Relaxed structures from a DFT study of ZrCp(NMe2)3 adsorbed on Si(110), with one H on each top Si atom

They can include metastable forms and reference structures, such as a clean host or a free molecule. Learned potentials proposed many of the starting structures, and made any amorphous part.

A slab (C11H47N3Si60Zr), relaxed in r2SCAN+rVV10 with the first 24 atoms held:
122
Lattice="11.531 0 0 0 10.8715 0 0 0 34" pbc="T T F"
H 0 0.874 5
H 3.844 0.874 5
H 7.687 0.874 5
H 1.922 3.203 5
H 5.766 3.203 5
H 9.609 3.203 5
H 0 6.309 5
H 3.844 6.309 5
H 7.687 6.309 5
H 1.922 8.639 5
H 5.766 8.639 5
H 9.609 8.639 5
Si 0 0 6.214
Si 3.844 0 6.214
Si 7.687 0 6.214
Si 1.922 4.077 6.214
Si 5.766 4.077 6.214
Si 9.609 4.077 6.214
Si 0 5.436 6.214
Si 3.844 5.436 6.214
Si 7.687 5.436 6.214
Si 1.922 9.513 6.214
Si 5.766 9.513 6.214
Si 9.609 9.513 6.214
Si 0 1.359 8.13
Si 3.844 1.362 8.124
Si 7.688 1.36 8.128
Si 1.921 2.719 8.13
Si 5.767 2.719 8.129
Si 9.61 2.719 8.13
Si 0 6.795 8.13
Si 3.844 6.795 8.129
Si 7.689 6.795 8.129
Si 1.922 8.152 8.127
Si 5.767 8.152 8.129
Si 9.61 8.154 8.129
Si 0.001 -0.001 10.049
Si 7.688 -0.001 10.046
Si 5.768 4.082 10.046
Si 3.843 5.435 10.048
Si 1.923 9.512 10.044
Si 5.767 9.511 10.048
Si 9.611 9.512 10.049
Si 3.845 10.87 10.037
Si 1.92 4.078 10.051
Si 9.612 4.076 10.052
Si 0 5.44 10.053
Si 7.692 5.438 10.051
Si 3.846 1.363 11.947
Si 0.003 1.352 11.974
Si 7.686 1.363 11.961
Si 1.921 2.717 11.97
Si 5.766 2.723 11.964
Si 9.613 2.716 11.972
Si 0 6.796 11.978
Si 3.844 6.791 11.969
Si 7.691 6.796 11.973
Si 1.926 8.153 11.963
Si 5.766 8.15 11.968
Si 9.611 8.161 11.974
Si 3.853 0.005 13.856
Si 7.678 0.004 13.874
Si 1.922 4.079 13.887
Si 5.766 4.084 13.88
Si 9.611 4.081 13.886
Si 0.002 5.425 13.89
Si 3.842 5.425 13.883
Si 7.689 5.425 13.883
Si 1.94 9.524 13.869
Si 5.765 9.524 13.873
Si 9.602 9.536 13.885
Si 0.012 10.858 13.892
H 3.865 0.914 15.039
H 0.043 0.871 15.097
H 7.649 0.887 15.079
H 1.924 3.201 15.099
H 5.766 3.208 15.092
H 9.608 3.202 15.097
H 0.004 6.295 15.106
H 3.842 6.301 15.095
H 7.689 6.298 15.097
H 1.971 8.637 15.072
H 9.567 8.643 15.085
H 5.758 8.66 15.095
H 9.656 0.792 16.43
H 11.45 8.607 16.401
H 2.038 0.126 16.808
H 11.339 2.306 17.021
H 3.681 10.451 17.205
H 3.245 1.291 17.361
C 0.092 8.269 17.412
H 9.318 10.223 17.403
C 2.87 0.265 17.509
C 9.621 0.398 17.457
H 2.307 8.027 17.487
H 8.823 0.953 17.975
C 1.35 7.965 17.985
N 10.898 0.549 18.118
C 11.301 1.946 18.062
H 9.567 8.202 18.276
C 10.631 8.064 18.401
H 0.761 2.088 18.5
H 10.592 2.598 18.598
N 2.441 0.046 18.87
Zr 0.583 10.065 19.142
C 1.133 7.582 19.331
C 11.274 7.642 19.583
H 4.363 10.441 19.626
H 3.916 1.276 19.74
C 3.518 0.252 19.81
H 1.9 7.307 20.041
H 10.786 7.421 20.52
H 0.159 1.479 20.708
H 3.166 0.091 20.829
N 0.425 10.31 21.184
C 0.195 0.818 21.579
H 10.775 0.936 22.119
H 0.703 8.425 22.065
H 0.997 1.185 22.238
C 0.482 9.455 22.345
H 11.065 9.461 22.906
H 1.266 9.786 23.043

A slab (C11H47N3Si60Zr), relaxed in r2SCAN+rVV10 with the first 24 atoms held:
122
Lattice="11.531 0 0 0 10.8715 0 0 0 34" pbc="T T F"
H 0 0.874 5
H 3.844 0.874 5
H 7.687 0.874 5
H 1.922 3.203 5
H 5.766 3.203 5
H 9.609 3.203 5
H 0 6.309 5
H 3.844 6.309 5
H 7.687 6.309 5
H 1.922 8.639 5
H 5.766 8.639 5
H 9.609 8.639 5
Si 0 0 6.214
Si 3.844 0 6.214
Si 7.687 0 6.214
Si 1.922 4.077 6.214
Si 5.766 4.077 6.214
Si 9.609 4.077 6.214
Si 0 5.436 6.214
Si 3.844 5.436 6.214
Si 7.687 5.436 6.214
Si 1.922 9.513 6.214
Si 5.766 9.513 6.214
Si 9.609 9.513 6.214
Si -0.001 1.359 8.129
Si 3.843 1.359 8.129
Si 7.688 1.359 8.13
Si 1.922 2.717 8.126
Si 5.765 2.717 8.129
Si 9.609 2.718 8.129
Si -0.001 6.796 8.128
Si 3.844 6.796 8.129
Si 7.687 6.796 8.126
Si 1.921 8.155 8.13
Si 5.766 8.155 8.129
Si 9.609 8.155 8.129
Si 3.842 0 10.048
Si 1.922 4.077 10.043
Si 5.765 4.075 10.049
Si 9.608 4.076 10.049
Si -0.001 5.434 10.044
Si 3.844 5.435 10.046
Si 7.686 5.434 10.041
Si 5.766 9.517 10.047
Si 7.689 0.003 10.052
Si 11.529 0.004 10.05
Si 1.919 9.514 10.05
Si 9.61 9.512 10.05
Si 3.843 1.356 11.97
Si 7.688 1.361 11.974
Si 11.527 1.361 11.973
Si 1.922 2.716 11.96
Si 5.764 2.717 11.972
Si 9.607 2.727 11.977
Si 0.001 6.787 11.966
Si 3.846 6.799 11.963
Si 7.684 6.797 11.953
Si 9.61 8.149 11.968
Si 1.92 8.151 11.968
Si 5.766 8.16 11.965
Si 1.935 4.087 13.864
Si 5.763 4.089 13.88
Si 9.597 4.102 13.89
Si 0.005 5.424 13.883
Si 3.846 5.439 13.875
Si 7.674 5.444 13.869
Si 1.92 9.514 13.881
Si 5.766 9.522 13.881
Si 9.609 9.514 13.88
Si 3.84 10.86 13.882
Si 7.69 10.862 13.883
Si 11.53 10.856 13.878
H 11.527 0.848 15.096
H 3.838 0.864 15.095
H 7.694 0.863 15.098
H 1.976 3.197 15.066
H 5.766 3.223 15.099
H 9.57 3.218 15.095
H 0.026 6.322 15.076
H 3.837 6.311 15.089
H 7.645 6.344 15.061
H 1.918 8.638 15.094
H 5.765 8.645 15.092
H 9.61 8.639 15.093
H 0.104 2.928 16.265
H 9.55 6.592 16.448
H 1.334 5.152 16.846
H 8.031 4.599 17.013
C 0.026 2.539 17.269
H 1.947 6.734 17.326
H 9.377 2.135 17.456
C 9.786 6.639 17.523
H 2.922 5.282 17.625
C 1.892 5.676 17.629
H 10.804 7.021 17.625
C 10.361 2.12 17.9
H 2.13 2.597 17.997
H 9.099 7.38 17.963
C 8.305 4.844 18.054
C 1.093 2.361 18.18
N 9.655 5.351 18.165
H 7.57 5.58 18.414
H 8.175 3.937 18.651
N 1.251 5.519 18.915
Zr 11.165 4.256 19.082
C 10.684 1.702 19.207
C 0.551 1.856 19.384
H 2.073 7.263 19.774
H 9.986 1.343 19.948
H 3.022 5.793 20.04
C 1.995 6.182 19.963
H 1.109 1.631 20.28
H 10.269 6.318 20.697
H 1.507 6.038 20.928
N 10.712 4.291 21.094
C 10.221 5.594 21.516
H 11.037 2.378 21.89
H 9.175 5.547 21.855
C 10.66 3.355 22.19
H 10.82 5.995 22.348
H 9.633 3.224 22.567
H 11.267 3.702 23.04
